Calculations on Cd4Zn6SeS3Te6 (space group Cm) with PBEsol yield an energy of mixing from Cd2Zn3S2Te3 and Cd2Zn3Se2Te3 in the R3m structure of -5.117 meV/atom.